Simulation summary

| Crystal | System | Functional | Remark | Initial-state Zn 1s binding-energy shift (relative to its element's mean in the defect-free film) [eV] | Initial-state Zn 1s binding-energy shift (relative to the same atom without the defect) [eV] |
|---|---|---|---|---|---|
| amorphous InGaZnO₄ with a low mass density of 5.24 g cm⁻³ | Zn atom (bonded to 4 O; 3.83 Å from the defect) at an O vacancy holding one H (charge -1; as H on metal; the missing O was bonded to 2 In and 2 Zn; nearest metals Zn at 2.1 Å, In at 2.2 Å, In at 2.3 Å, Zn at 2.3 Å and Ga at 3.4 Å) | DFT (r2SCAN) | not checked against measurements; a learned potential made the glass; it may ionize in a larger cell; metals trap two of the electrons, and in HSE06 such forms are almost never as stable as charge +1; without the cell's charged background, about 0.2 eV higher per unit of positive charge; with the core hole its sign may differ | 0.23 | 0.09 |